Task: estimate the r2SCAN+rVV10 result for CuSbTe (C2/m).
Answer: density 6.21 g/cm³, energy above competing phases 100 meV/atom, cohesive energy 3.12 eV/atom and states at Fermi level 0.093 per eV per atom